{"formula": "CdZn₄SSe₄", "sg": "Imm2", "case": "+1.2% shear strain between [001] and [100]", "xc": "GLLB-SC", "calculated E_gap [eV]": 2.19}
{"formula": "HgTe", "sg": "F-43m", "case": "at 3 GPa", "lab value": "HgTe (F-43m) at ambient pressure: band gap 0.0 eV (300 K)", "xc": "PBE", "calculated E_gap [eV]": 0.00}